Simulation summary

| Compound | Symmetry | System | Theory | Remark | Result |
|---|---|---|---|---|---|
| reaction Ir(Cp)* + O* → Ir(cyclo[CCHCHCHCH])* + OH* on Ir(100) | - | - | harmonic transition-state theory on RPBE//rev-vdW-DF2 | an adsorbate's ring lies on the surface, and has nearly left its metal | log10 of the reverse rate constant in s⁻¹ at 300 °C, per site at unit coverages 5.5 |
| zinc blende ZnSe | F-43m | Al<sub>Zn</sub>–V<sub>Zn</sub> pair, most stable geometry for each charge state | DFT-HSE06 | not checked against measurements | lowest principal elastic dipole moment at charge -1 and E<sub>F</sub> = E<sub>v</sub> (positive sign: defect expands the lattice) -4.9 eV; middle principal elastic dipole moment at charge -1, Fermi level at VBM (sign convention: positive expands the crystal) -4.8 eV; highest principal component of the elastic dipole tensor, P<sub>max</sub> (charge state -1, Fermi level at the valence band maximum, positive for expansion of the host) -4.2 eV |
| bare MgO(100) surface | - | C atom (bonded to 2 C and F, and to Mg of the surface) of intact adsorbed hexafluorobutadiene, adsorbate coverage of 0.71 per nm² | r2SCAN ΔSCF on r2SCAN+rVV10 geometries | not checked against measurements; at best metastable, as a reacted form is lower | C 1s core-level shift (CLS) vs. C bonded to 2 C and F in gas-phase C<sub>4</sub>F<sub>6</sub> -3.95 eV; initial-state part of the C 1s shift (relative to C bonded to 2 C and F in gaseous C4F6) -2.73 eV; final-state (screening) part of the C 1s shift (relative to C bonded to 2 C and F in gaseous C4F6) -1.22 eV |
| bare (001) surface of C54-TiSi<sub>2</sub> | - | C atom (bonded to 3 H and C, and to Ti of the surface; one of 2 alike) of intact adsorbed Ti(OiPr)4, adsorbate coverage of 0.64 per nm² | RPBE ΔSCF on r2SCAN+rVV10 geometries | not checked against measurements; the thin slab distorts; the surface is metastable, as it has a lower form | core-level C 1s binding-energy shift (relative to C bonded to 3 H and C in gaseous Ti(OiPr)4, after adding the adsorbate-free surface's work function) -1.40 eV |
| solid Fe(C10H12O)(CO)3 (C10H12O has SMILES CC(=O)C=CC1=CCCC=C1) | - | molecular crystal, space group P21/c, 4 formula units per primitive cell | rev-vdW-DF2 | this method missed its lab check on differences between like compounds; probably too high, as the crystal has no thermal expansion or disorder | entropy of sublimation at 298 K and 1 bar 234 J/(mol K) |
| gaseous hfac | - | name: the neutral radical of the hexafluoroacetylacetonato ligand | binary-encounter-Bethe (BEB) theory on G0W0 levels//ωB97X-D3(BJ) | not checked against measurements | ⟨σ<sub>ion</sub> v⟩ for Maxwellian electrons at kT_e = 2 eV 7.9e-17 m³/s; ⟨σ<sub>ion</sub> v⟩ for Maxwellian electrons at kT_e = 3 eV 9.9e-16 m³/s; ⟨σ<sub>ion</sub> v⟩ for Maxwellian electrons at kT_e = 5 eV 9.7e-15 m³/s; ⟨σ<sub>ion</sub> v⟩ for Maxwellian electrons at kT_e = 10 eV 7.4e-14 m³/s |
| SiH<sub>3</sub> adsorbed on Si(111)-(1×1)-H with monolayer H termination of the top Si atoms | - | coverage 0.87 per nm², reacted: SiH4 (with H from the surface, unbound) | RPBE-D3//r2SCAN+rVV10 | not checked against measurements; other products may be lower | energy of reactive adsorption from the gas phase, negative for exothermic adsorption -0.74 eV |
| η2-CuAl(001) (Al/Cu-terminated, axes b < c < a) with a C<sub>2</sub>H<sub>5</sub> adlayer | - | surface cell area 1.23 nm² | optB88-vdW//rev-vdW-DF2 | not checked against measurements; the surface itself rearranges; a forced packing, past saturation | adsorbate formation energy averaged over the layer, 8.9 nm⁻², with chemical potentials set by CH<sub>4</sub>(g) and H<sub>2</sub>(g) 1.43 eV |